First-principles data

We ran HISS on amorphous indium gallium oxide (In:Ga = 2:1 in atomic ratio) with interstitial fluorine (at a site where it rests at charge -1 as a fluoride ion, with F bonded to Ga at 1.98 Å, In at 2.25 Å, Fermi level at the conduction band minimum, against ½F2) (remark: a learned potential made the glass; not checked against measurements; one site in one model; includes a lasting rearrangement of the glass) and found that its E^f (q = -1) is -2.66 eV.

When one Cl atom replacing one O atom in amorphous In-Ga-Zn oxide (In:Ga:Zn atomic ratio 1:2:1) (at an O site originally bonded to Ga at 1.84 Å, Zn at 1.88 Å, Ga at 1.88 Å, Fermi level at the conduction band minimum, against ½Cl2 and ½O2) is calculated with HSE06 (remark: a learned potential made the glass; not checked against measurements; one site in one model; may include the glass's own relaxation), the E^f (q = +1) is 2.26 eV.